## monoclinic indium gallium zinc oxide (InGaZnO4) in P2/m, No. 10, Zn on the Ga site neighboring the O vacancy (Zn_Ga–V_O), Ga and Zn ordered in rows, charge +1, on the O site with 2 Ga at 1.88 to 2.15 Å and 2 Zn at 1.97 Å, atom: Zn with 4 O at 1.94 to 2.08 Å, part of the defect
PBEsol ΔSCF on r2SCAN geometries results
remark: such values missed their lab check, which had only other elements
Zn 2p core-level binding energy shift from the defect-free crystal: 0.74 eV